DFT results

We ran HSE on tetragonal Pd$_{2}$Si$_{2}$Yb [I4/mmm] and found that its energy of formation is -0.9 eV per atom.
When tetragonal HgMgSe$_{2}$ [P$\bar{4}$m2] (under biaxial strain of +3.6% in the (001) plane) is calculated with r²SCAN, the volume is 28 Å³ per atom.